First-principles data

Cs2OsO2F4 (space group C2/m, no. 12)
functional: HSE06 hybrid DFT
cell length a: 10.75 Å
unit-cell parameter b: 6.423 Å
unit-cell parameter c: 5.154 Å
D_calc: 5.264 g/cc
mean NN distance: 2.155 Å
conventional unit cell angle β: 91.13 °

orthorhombic LaGaO3, Al_Ga center, 1 of 8 replaced
functional: r2SCAN meta-GGA
cell length a: 5.479 Å
unit-cell parameter b: 7.751 Å
unit-cell parameter c: 5.510 Å
average distance from the dopant site to its 6 nearest neighbors: 1.922 Å
volume change per atom: -1.050 %

RuAgF6 (space group P-31c, no. 163), Fe_Ru center, 1 of 6 replaced
functional: r2SCAN meta-GGA
cell length a: 5.166 Å
unit-cell parameter c: 10.04 Å
average distance from the dopant site to its 6 nearest neighbors: 1.805 Å
volume change per atom: -1.319 %

InSb5Te9 (space group P1, no. 1)
functional: r2SCAN+D3(BJ)
cell length a: 4.278 Å
unit-cell parameter b: 10.60 Å
unit-cell parameter c: 11.28 Å

Nb2W6Mo3 (space group C2/m, no. 12)
functional: r2SCAN meta-GGA
cell length a: 28.72 Å
unit-cell parameter b: 4.489 Å
unit-cell parameter c: 2.762 Å
D_calc: 14.73 g/cc
mean NN distance: 2.735 Å
conventional unit cell angle β: 93.77 °

Hf2SSe3 (space group P2/m)
functional: r2SCAN+D3(BJ)
cell length a: 6.157 Å
unit-cell parameter b: 3.725 Å
unit-cell parameter c: 12.88 Å

Ti3AlC (space group R-3m, no. 166), Se_C center, 1 of 7 replaced
functional: r2SCAN meta-GGA
cell length a: 5.981 Å
unit-cell parameter c: 7.335 Å
average distance from the dopant site to its 6 nearest neighbors: 2.334 Å
volume change per atom: 4.672 %

NbSe2 (space group P63/mmc, no. 194), Cu_Nb center (site 2 of 2), 1 of 12 replaced
functional: r2SCAN+rVV10
cell length a: 3.481 Å
unit-cell parameter c: 25.04 Å
average distance from the dopant site to its 6 nearest neighbors: 2.639 Å
volume change per atom: -0.127 %

ZnIn6SiN8 (space group P-42m, no. 111)
functional: r2SCAN meta-GGA
cell length a: 4.836 Å
unit-cell parameter c: 9.683 Å

Na2NbF6 (space group P42/mnm, no. 136)
functional: r2SCAN meta-GGA
cell length a: 5.004 Å
unit-cell parameter c: 10.23 Å
experimental value: a = 5.042, c = 10.277 Å (trirutile, powder)

TiNb2V2B6 (space group Cmmm, no. 65)
functional: r2SCAN meta-GGA
cell length a: 3.059 Å
unit-cell parameter b: 22.10 Å
unit-cell parameter c: 3.184 Å

MnAu2Al (space group P63/mmc, no. 194)
functional: r2SCAN meta-GGA
cell length a: 4.356 Å
unit-cell parameter c: 8.450 Å

Mg3La4 (space group Cmmm, no. 65), Cd_Mg center, 1 of 12 replaced
functional: r2SCAN meta-GGA
cell length a: 6.157 Å
unit-cell parameter b: 10.68 Å
unit-cell parameter c: 6.778 Å
average distance from the dopant site to its 4 nearest neighbors: 3.067 Å
volume change per atom: -0.705 %

InGaAl2N4 (space group I-4, no. 82), As_Al center (site 1 of 2), 1 of 8 replaced
functional: r2SCAN meta-GGA
cell length a: 4.578 Å
unit-cell parameter c: 9.184 Å
average distance from the dopant site to its 4 nearest neighbors: 2.077 Å
volume change per atom: 1.900 %

cubic SrTiO3 (space group Pm-3m), Rh substituting for Sr, 1 in 8
functional: HSE06 hybrid DFT
remark: doubtful: the cell's symmetry or starting geometry may have kept it from a lower structure
cell length a: 3.886 Å
average distance from the dopant site to its 12 nearest neighbors: 2.736 Å
volume change per atom: -0.686 %

tetragonal HfO2, Fe_Hf center, 1 of 16 replaced
functional: HSE06 hybrid DFT
cell length a: 3.578 Å
unit-cell parameter c: 5.236 Å
average distance from the dopant site to its 4 nearest neighbors: 1.796 Å
volume change per atom: 1.073 %

In8GaSn6 (space group R-3, no. 148)
functional: GGA-PBEsol
cell length a: 8.438 Å
unit-cell parameter c: 18.98 Å
D_calc: 7.236 g/cc
mean NN distance: 3.081 Å
shortest interatomic distance: 2.979 Å

CoFe (space group P-3m1, no. 164), Mn_Co center (site 2 of 3), 1 of 18 replaced
functional: r2SCAN meta-GGA
cell length a: 4.015 Å
unit-cell parameter c: 9.841 Å
average distance from the dopant site to its 14 nearest neighbors: 2.639 Å
volume change per atom: 0.524 %

Sn4S6SeTe (space group P3m1, no. 156)
functional: r2SCAN+D3(BJ)
cell length a: 3.729 Å
unit-cell parameter c: 24.34 Å

Mg2Si2P3As (space group C2, no. 5), S_P center (site 1 of 2), S doping level: 4.17%
functional: r2SCAN meta-GGA
cell length a: 11.74 Å
unit-cell parameter b: 5.749 Å
unit-cell parameter c: 5.794 Å
average distance from the dopant site to its 4 nearest neighbors: 2.453 Å
volume change per atom: -0.289 %

TaNb12Sb3 (space group Pmmm, no. 47), Ti_Nb center (site 3 of 5), Ti doping level: 4.17%
functional: r2SCAN meta-GGA
cell length a: 5.278 Å
unit-cell parameter b: 5.285 Å
unit-cell parameter c: 10.55 Å
average distance from the dopant site to its 14 nearest neighbors: 3.055 Å
volume change per atom: -0.164 %

cinnabar-type HgSe (space group P3221), Si substituting for Se, 3.7% Si
functional: r2SCAN+D3(BJ)
cell length a: 4.298 Å
unit-cell parameter c: 9.766 Å
average distance from the dopant site to its 2 nearest neighbors: 2.453 Å
volume change per atom: -0.835 %

Fe3Al2Si3 (space group P-1, no. 2), W_Fe center (8-fold site), 1 of 12 replaced
functional: r2SCAN meta-GGA
cell length a: 4.609 Å
unit-cell parameter b: 6.313 Å
unit-cell parameter c: 7.466 Å
average distance from the dopant site to its 8 nearest neighbors: 2.536 Å
volume change per atom: 2.950 %

MgLa2MnC (space group P4/mmm)
functional: r2SCAN meta-GGA
cell length a: 5.511 Å
unit-cell parameter c: 3.892 Å

Nb3VTe8, isolated sheet
functional: r2SCAN meta-GGA
remark: not the ground state
cell length a: 7.429 Å
height difference Δz between the highest and lowest atoms: 3.629 Å

CaRu2Ga3 (space group Cmcm, no. 63)
functional: r2SCAN meta-GGA
cell length a: 9.627 Å
unit-cell parameter b: 7.763 Å
unit-cell parameter c: 5.795 Å
D_calc: 6.923 g/cc
mean NN distance: 2.561 Å
shortest interatomic distance: 2.467 Å

NaP2SbS6 (space group P21), As substituting for S (site 5 of 6), 1 in 24
functional: r2SCAN meta-GGA
cell length a: 6.591 Å
unit-cell parameter b: 7.721 Å
unit-cell parameter c: 9.400 Å
d_avg (doped site to nearest atom): 2.304 Å
volume change per atom: 0.705 %

LaPt4Zn (space group F-43m, no. 216), Ni_Pt center, 1 of 16 replaced
functional: r2SCAN meta-GGA
cell length a: 7.595 Å
average distance from the dopant site to its 6 nearest neighbors: 2.555 Å
volume change per atom: -0.776 %

In4Sb3Se (space group I-42m, no. 121), W_Sb center (site 2 of 2), 1 of 12 replaced
functional: r2SCAN meta-GGA
cell length a: 6.515 Å
unit-cell parameter c: 12.92 Å
average distance from the dopant site to its 4 nearest neighbors: 2.640 Å
volume change per atom: -2.306 %

La2Ir5B4 (space group Fmmm, no. 69), Ag_Ir center (site 2 of 3), 1 of 15 replaced
functional: r2SCAN meta-GGA
cell length a: 5.535 Å
unit-cell parameter b: 10.24 Å
unit-cell parameter c: 11.34 Å
average distance from the dopant site to its 4 nearest neighbors: 2.304 Å
volume change per atom: 0.833 %

FeCo3Ni2 (space group C2/m, no. 12)
functional: GGA-PBEsol
cell length a: 10.74 Å
unit-cell parameter b: 2.455 Å
unit-cell parameter c: 4.931 Å
D_calc: 9.193 g/cc
mean NN distance: 2.447 Å
conventional unit cell angle β: 103.5 °

SrPt4Ge2 (space group P42/mnm, no. 136)
functional: r2SCAN meta-GGA
cell length a: 7.921 Å
unit-cell parameter c: 3.964 Å